Computed values

Formula & Symmetry & Case & Functional & Remark & Result & measured \\
\hline
gold indium sulfide AuInS2 & P4_2/m & - & DFT (PBEsol) & - & cell volume per atom 28.6 A^3/atom & - \\
Zn2TiGeO6 & R3 & - & rigid-ion Morse (force field) & - & compression modulus 219 GPa & - \\
Pb3Sn3S2Se4 & P-3m1 & +2.25% uniaxial strain parallel to [1-100] & r2SCAN meta-GGA & - & strain-induced change in total energy 2.666 meV atom⁻¹; stress along the uniaxial loading direction (positive for tension) 1.393 GPa & - \\
TaNiCuAl & F-43m & - & WC & - & frequency of the lowest Γ-point optical mode (negative values denote imaginary frequencies) 143.6 cm⁻¹ & - \\
NbGa intermetallic & Cmcm & - & rSCAN & - & Fermi velocity averaged over the Fermi surface 4.581 10⁵ m/s & - \\
Ti2CoPb intermetallic & F-43m & - & HSE06 hybrid DFT & doubtful: it includes the strain energy of another functional's geometry & formation energy from the elements -0.02 eV per atom & - \\
Ba3TiSn2O9 & P-3m1 & - & AM05 & - & conduction-band effective mass 0.35 m0 & - \\
ScPtZn intermetallic & P-62m & - & PET-MAD-S 1.6 (machine-learned potential) & - & isotropic shear modulus μ (Hill approximation) 29.77 GPa; modulus of elasticity (Hill average) 82.43 GPa; C11 173.3 GPa; C12 107.5 GPa; C13 110.4 GPa; C33 113.7 GPa & - \\
Cu2MgSiTe4 & I-4 & - & DFT (PBEsol) & - & theoretical energy band gap 0.52 eV & - \\
VPt intermetallic & Pm-3m & - & rSCAN & - & net spin moment 1.34 μ_B/atom & - \\
nickel oxide NiO & R-3m & -1% uniaxial strain parallel to [1-100] & mBEEF & - & maximum local spin moment 1.569 μB; strain-induced change in total energy 1.121 meV atom⁻¹; stress along the uniaxial loading direction (positive for tension) -2.371 GPa & unstrained NiO (rhombohedral, R-3m): ordered moment = 2 μB (for Ni, neutron diffraction) \\
Mn2Fe2HfZrSi4 & C222 & +5.4% shear strain between [010] and [001] & AM05 & - & theoretical energy band gap 0.00 eV & - \\
Ta2IrAl3 & P63/mmc & - & r2SCAN meta-GGA & - & cell volume per atom 15.2 A^3/atom & - \\
RbI2 & I4/mmm & - & HSE06 hybrid DFT & - & theoretical Eg (direct) 2.726 eV & - \\
magnesium aluminum boride Mg3AlB8 & P6/mmm & - & r2SCAN+rVV10 & - & formation energy from the elements -0.19 eV per atom & - \\
bismuth iron oxide Bi3FeO & Pm-3m & with the lattice vectors of Bi3GaO & TPSS & - & DOS within ~0.2 eV of EF 0.966 states/eV per atom; spin polarisation near the Fermi level -33.24 %; maximum local spin moment 2.945 μB & - \\
Ti2PtPd intermetallic & Cmmm & - & PET-MAD-S 1.6 (machine-learned potential) & - & compression modulus 172 GPa & - \\
tungsten molybdenum carbide WMo5C6 & P-6m2 & - & optB88-vdW & - & DOS within ~0.4 eV of EF 0.228 states/eV per atom & - \\
NbW2 intermetallic & Cmme & - & DFT (PBEsol) & - & DOS within ~0.2 eV of EF 0.482 states/eV per atom; orientationally averaged unscreened plasma frequency 6.586 eV; ρ × λ (directional average) 9.275 10⁻¹⁶ Ω m² & - \\
ordered Zn0.5Cd0.5O & P4/mmm & +3.6% uniaxial strain parallel to [001] & r2SCAN meta-GGA & - & strain averaged over the two transverse directions -1.135 % & - \\
calcium lanthanum iron carbide Ca3LaFe4C4 & I4mm & -1.5% (100) biaxial strain & optB88-vdW & - & DOS within ~0.4 eV of EF 0.787 states/eV per atom & - \\
Ag2In2SeSTe2 & P1 & - & HSE06 hybrid DFT & - & theoretical energy band gap 1.04 eV & - \\
lanthanum copper germanide La2CuGe & Fm-3m & - & HISS+SOC & - & frequency of the lowest Γ-point optical mode (negative values denote imaginary frequencies) 74.65 cm⁻¹ & - \\
Zr4AgAl3 & I4/mmm & - & r2SCAN meta-GGA & - & cell volume per atom 19.3 A^3/atom & - \\
lanthanum platinum copper carbide La2PtCuC & P4/mmm & - & DFT (PBEsol) & - & cell volume per atom 21.4 A^3/atom & - \\
zinc hafnium fluoride ZnHfF6 & R-3 & - & PBEsol+U & - & cell volume per atom 15.9 A^3/atom & - \\
ScAlCO & R-3m & - & DFT (PBEsol) & - & theoretical energy band gap 0.33 eV & - \\
Ta2Zr2Ru intermetallic & I4/mmm & - & MACE-MPA-0 (machine-learned potential) & - & C44 57.99 GPa; ν (Hill average) 0.339; polycrystalline P-wave velocity 4.019 km s⁻¹; vt (polycrystal) 1.985 km s⁻¹; Debye temperature from elastic wave velocities 248.0 K & - \\
YAg4Zn2 intermetallic & I4/mmm & - & r2SCAN meta-GGA & - & formation energy from the elements -0.18 eV per atom & - \\
lithium strontium copper fluoride LiSrCuF6 & P312 & +2.25% uniaxial strain parallel to [1-100] & DFT (PBEsol) & - & frequency of the lowest Γ-point optical mode (negative values denote imaginary frequencies) 82.11 cm⁻¹ & - \\
In3Ga4P6As & R3m & - & GFN1-xTB (tight binding) & - & cell volume per atom 23.9 A^3/atom & - \\
H4NiO2Br2 & C2/m & - & DFT (PBEsol) & - & formation energy from the elements -0.86 eV per atom & - \\